InAlAsSb (No. 156), neutral indium vacancy defect (next to 4 As), 36-atom supercell
functional: HSEsol
remark: doubtful
total spin magnetic moment of the cell: 1 μB

lithium beryllium phosphide (LiBeP) (No. 129), neutral phosphorus vacancy defect, 48-atom supercell
functional: DFT-PBE
remark: doubtful
total spin magnetic moment of the cell: 0.111 μB
maximum site-projected spin moment: 0.005 μB